Task: estimate the HISS result for interstitial H near the interface of amorphous HfO2 on amorphous InGa3Zn2O8 (0.6 Å into the amorphous InGa3Zn2O8 from interface 2, bonded to 1 O at charge +1, bonded to 1 Ga + 1 Hf at charge -1) (remark: one site in one model; the same calculation in HSE06 missed its lab check).
Answer: effective correlation energy U (charge 0) -4.55 eV

Task: estimate the DFT-r2SCAN result for interstitial H near the interface of amorphous SiO2 on amorphous InGaZnO4 (4.1 Å into the amorphous SiO2 from interface 2, bonded to 1 O at charge +1, bonded to 1 Si at charge -1) (remark: one site in one model; not converged with the cell's size; the same calculation in HSE06 missed its lab check).
Answer: effective correlation energy U (charge 0) -2.22 eV